HgZn3O4 in Pmn21 by DFT (r2SCAN) -> formation energy from the elements -1.27 eV/atom
monoclinic Bi2SnIn2 in C2/m by r2SCAN+rVV10 -> atomic volume 29.1 Å³ per atom
monoclinic TiSi2O6 in C2/c, Al_Ti by r2SCAN, against HSE06's band edges -> donor energy level below the bottom of the conduction band 4.78 eV
monoclinic GaSr2SbO6 (11-1) surface in C2/m by band alignment (HSE06, as a correction to r2SCAN+rVV10) (remark: from the mean of two faces 2.1 eV apart; about 2.1 eV less on a face of like energy) -> HSE06 conduction band offset relative to InP for the most stable surface 1.49 eV
rhombohedral MnF3 (manganese trifluoride) in R-3c by DFT (r2SCAN) -> largest atom-resolved magnetic moment 3.36 μB, saturation magnetization 0.86 T, absolute spin polarisation at the Fermi level 100 %, energetic preference for ferromagnetism over the lowest-lying alternative ordering 22.9 meV per magnetic atom [expt.: MnF3 (monoclinic, C2/c): ordered moment 4 μB (for Mn, 4.2 K)]
orthorhombic YRb5O4 in Pbca by DFT (r2SCAN) -> bulk modulus B 29 GPa
monoclinic Ti(CO3)2 (titanium(IV) carbonate) in P21/c by DFT (r2SCAN) -> magnetic moment 0.00 μB/atom
tetragonal CuNi6Cr in P4/mmm by DFT (r2SCAN) -> bulk modulus B 196 GPa